Simulation summary

## amorphous Si3N4 with 4.3 NH2 and 4.3 NH per nm², C atom (bonded to 3 H and Al; one of 3 alike) of intact adsorbed AlMe3, coverage 0.86 per nm²
r2SCAN ΔSCF on r2SCAN+rVV10 geometries results
remark: its lab check passed, but had no case like this; one small patch, and a learned potential made the glass; the surface is metastable, as it has a lower form
core-level C 1s binding energy (from the vacuum level of the adsorbate-free surface, calibrated to one measured line): 287.02 eV

## H_i in a-In2O3, model 3 (180 atoms/cell), Fermi level at EC, reservoir ½H2
DFT-r2SCAN results
remark: a learned potential made the glass; the activation energy is too high, to judge by measurements
lowest formation energy plus long-range migration barrier (charge +1): -0.45 eV

## isolated slab with 6 metal-atom layers built from bulk ferroelectric Pca21 HfO2 in the (100) orientation, polar axis: c, adsorbed HF: 1 per face, cell area: 25 Å²
HSE06 on r2SCAN+rVV10 geometries results
remark: not checked against measurements; sensitive to the arrangement of H; the k-mesh can miss a band edge
electron affinity (from the bulk band edge, mean of both faces): 2.70 eV

## Ta_Zr point defect in suspended monolayer 1T-ZrS2
DFT-HSE06 results
remark: such sites, shapes and spins missed their lab check
net spin moment (charge -1): 2 μB
distance from the Ta atom to its nearest neighbour, S (charge -1): 2.50 Å
Bader charge of the Ta atom (charge -1): 2.00 e
net spin moment (charge -2): 3 μB
distance from the Ta atom to its nearest neighbour, S (charge -2): 2.53 Å
Bader charge of the Ta atom (charge -2): 1.92 e

## amorphous phase of In-Ga-Zn-O with 1:3:2 cation stoichiometry, O atom (bonded to 1 In, 1 Ga and 1 Zn; 2.62 Å from the defect) at an O vacancy holding two H (charge 0; as two H on metals; the missing O was bonded to 2 Ga and 1 Zn; nearest metals Ga at 1.9 Å, Ga at 2.0 Å, Zn at 2.2 Å, Ga at 3.1 Å and Ga at 3.2 Å)
DFT-r2SCAN results
remark: not checked against measurements; a learned potential made the glass; with the core hole its sign may differ
initial-state O 1s binding-energy shift (relative to its element's mean in the defect-free film): -0.22 eV
initial-state O 1s binding-energy shift (relative to the same atom without the defect): -0.16 eV

## amorphous In-Zn oxide (In:Zn = 1:1), O atom (bonded to 1 In and 3 Zn at 2.00 to 2.06 Å), defect-free, quenched sample 3
HSE06 on r2SCAN geometries results
remark: such values missed their lab check; a learned potential made the glass
quadrupole coupling C_Q of ¹⁷O: -2.67 MHz

## alpha-quartz SiO2 (space group P3221), Re on Si's site, charge -1, spin 2, about C2 symmetry, nucleus: O with 2 Si at 1.59 to 1.62 Å, 3.55 Å from the atom with the most spin, mean of 2 alike
DFT-HSE06 results
remark: the ground state is unsure
isotropic ¹⁷O hyperfine coupling a: -0.71 MHz
axial ¹⁷O hyperfine coupling b (A∥ = a + 2b): -0.24 MHz
quadrupole coupling eQVzz/h of ¹⁷O: -5.75 MHz
field-gradient asymmetry η: 0.05
net spin on the atom (in its Voronoi cell): 0.006 electrons
net p spin on the atom (in its PAW sphere): 0.002 electrons

## isolated Cu adatom on 1 ML pseudomorphic Co/Cu(111)
RPBE results
remark: the same calculation in r2SCAN+rVV10 missed its lab check on metal adatoms; the added element's arrangement is assumed
adsorption energy from the free atom (negative if bound): -2.779 eV

## antiparallel bilayer of PtSe2 on ZrS2 in AbC CbA stacking, stacking listed bottom to top, anions in uppercase, layers strained to a common in-plane lattice constant
DFT (LDA) results
remark: not checked against measurements
energy relative to AbC AcB stacking: 70.49 meV per unit cell
interlayer spacing between the facing atomic planes: 3.436 Å
electrostatic potential step (vacuum above minus below): 330.7 mV

## two-atom system of uncharged Sr and Sn in free space, positive sign corresponds to δ+ on Sn, lowest electronic state obtained
scalar-relativistic r2SCAN results
dipole moment (0.7 Å apart): -3.58 D
dipole moment (0.8 Å apart): -5.64 D
dipole moment (0.9 Å apart): -6.12 D
dipole moment (1 Å apart): -6.74 D
dipole moment (1.1 Å apart): -7.27 D
dipole moment (1.2 Å apart): -7.59 D

## CSi (space group F-43m, No. 216), stretched along [100], otherwise unconstrained
DFT-r2SCAN results
strain energy (at 15% tensile strain): 263.9 meV/atom
strain energy (at 17.5% tensile strain): 357.9 meV/atom
strain energy (at 20% tensile strain): 464.5 meV/atom
strain energy (at 22.5% tensile strain): 582.7 meV/atom
strain energy (at 25% tensile strain): 711.4 meV/atom
strain energy (at 27.5% tensile strain): 849.1 meV/atom

## gaseous SnH2(tBu), name: (tert-butyl)dihydridotin
binary-encounter-Bethe (BEB) theory on Hartree-Fock orbitals with an ωB97M-V threshold results
remark: not checked against measurements
total electron-impact ionization cross section at 50 eV: 15.2 Å²
total electron-impact ionization cross section at 70 eV: 15.6 Å²
total electron-impact ionization cross section at 100 eV: 14.9 Å²
total electron-impact ionization cross section at 200 eV: 11.4 Å²
total electron-impact ionization cross section at 500 eV: 6.49 Å²
total electron-impact ionization cross section at 1000 eV: 3.89 Å²